Calculated properties

Task: estimate the DFT-PBEsol result for Sr3LaTa3O12 (R3m).
Answer: mean atomic volume 13 Å3/atom

Q: What does DFT-PBE give for InGa2P3 (R3)?
A: The calculated smallest direct gap is 0.800 eV.

Task: estimate the DFT-PBEsol result for TiNi (P4/nmm) (at 7.5 GPa).
Answer: mean density of states in a window of roughly ±0.2 eV centred on EF 1.107 states/eV per atom, ⟨vF⟩ 2.396 10⁵ m/s and enthalpy relative to the P-6m2 phase -212.1 meV/atom

Q: What does DFT-PBEsol give for Mg2Cd2HgS5 (R3m) (-2.25% [0001] uniaxial strain)?
A: The E_strain is 2.540 meV/atom and the axial stress under uniaxial loading (tensile positive) is -1.449 GPa.

Experimentally, Nb2O5 (phase not stated) has a band gap of 3.4 eV (n-type).
Q: What does DFT-PBEsol give for Nb2O5 (I4/mmm)?
A: The calculated band-gap energy is 1.0 eV.

Task: estimate the DFT (LDA) result for Pt3S2Se4 (Cm) (-1% uniaxial strain along [001]).
Answer: d_max from S to its first coordination shell 2.409 Å and mean transverse strain ε_trans 0.281 %

Q: What does DFT-PBEsol give for SnSiO4 (Cmmm) ((001) in-plane biaxial strain of +0.75%)?
A: The mean atomic volume is 10 Å3/atom.

Task: estimate the DFT-PBEsol result for MgLi (R-3m).
Answer: mean density of states in a window of roughly ±0.2 eV centred on EF 0.408 states/eV per atom and ⟨vF⟩ 8.689 10⁵ m/s

Task: estimate the DFT-PBE result for IrCo2PdSi4 (Pm) (remark: doubtful: it includes the strain energy of another functional's geometry).
Answer: E_form -0.5 eV/atom

Q: What does DFT-PBEsol give for pyrochlore La2Ti2O7 (ε_biax = +2% in the (001) plane, all other strains zero) (remark: without LO-TO splitting)?
A: The highest optical phonon frequency at Γ is 680 cm^-1.

Task: estimate the DFT-PBEsol result for Ti2CSi (R-3m).
Answer: mean atomic volume 13 Å3/atom

Task: estimate the MACE-MPA-0 (machine-learned potential) result for TlNaH2O2 (Pm) (remark: doubtful: it relaxed to a cell whose proportions differ from the given one's by over 8%).
Answer: E_form -1.2 eV/atom

Q: What does DFT-PBE give for GeAl2SnO6 (R3)?
A: The hole eff. mass (directional harmonic avg.) is 1.895 mₑ.

Q: What does PBE+U give for MgGd2TiO6 (P21/c)?
A: The mean atomic volume is 12 Å3/atom.

Q: What does DFT (LDA) give for AlIn (P4/mmm) (remark: without LO-TO splitting)?
A: The highest optical phonon frequency at Γ is 212 cm^-1.

Q: What does hybrid DFT (HSE06) give for AlBN2 (P3m1) (-3% biaxial strain in the (0001) plane)?
A: The calculated band-gap energy is 5.0 eV.

Task: estimate the DFT-PBE result for Ru2NiAl3 (Pmmm).
Answer: a-axis length 3.033 Å, lattice constant b 4.150 Å, cell parameter along the c axis 12.48 Å, ρ_calc 7.223 g/cm³, mean nearest-neighbor separation 2.541 Å and shortest Ru–neighbor distance in the first coordination shell 2.506 Å

Q: What does r2SCAN+rVV10 give for Pb2Cd2SeTe3 (Pmmm) (remark: doubtful)?
A: The mean density of states in a window of roughly ±0.2 eV centred on EF is 0.160 states/eV per atom.

Q: What does r2SCAN+D3(BJ) give for Al4PAs3 (Pmm2) (remark: doubtful)?
A: The hole eff. mass (directional harmonic avg.) is 0.329 mₑ.

Task: estimate the DFT-PBEsol result for TaSi5C5Sn (Cm).
Answer: ρ_calc 5.457 g/cm³, mean nearest-neighbor separation 1.922 Å, a-axis length 14.67 Å, lattice constant b 3.113 Å, cell parameter along the c axis 7.692 Å and ∠(a, c) of the conventional cell 120.0 deg

Task: estimate the DFT-PBE result for TiNbC2 (P4/mmm).
Answer: mean density of states in a window of roughly ±0.2 eV centred on EF 0.326 states/eV per atom and ⟨vF⟩ 6.173 10⁵ m/s

Task: estimate the MS2 result for Fe6PtCo (P4/mmm) ((110) in-plane biaxial strain of -3%).
Answer: magnetization M 2.3 μ_B/atom

Q: What does WC give for RbNdTe2 (R-3m)?
A: The magnetization M is 0.8 μ_B/atom.

Q: What does DFT-PBE give for BaSrHf2O6 (P4/mmm)?
A: The effective mass of electrons is 0.45 mₑ.